Computed values

At the r2SCAN level, GdYCu2O2Se2 (P4mm) shows a magnetic moment per atom of 0.00 μB/atom. At the r2SCAN level, Gd3Cu2Ge4 (C2/m) shows a magnetic moment per atom of 2.42 μB/atom.